compound & symmetry & functional & result \\
\hline
tetragonal Mn-Ni-Cu compound MnNi2Cu & I-4m2 & DFT-r2SCAN & volume-normalised absorption cross-section of a small spherical particle in water over 400–700 nm 13 μm²/μm³; volume-normalised absorption cross-section of a small spherical particle in water over 700–1350 nm 3.3 μm²/μm³ \\
monoclinic La-Mg-Pd compound LaMg11Pd & C2/m & DFT-r2SCAN & ρλ along the worst axis 22.3 ×10⁻¹⁶ Ω m² \\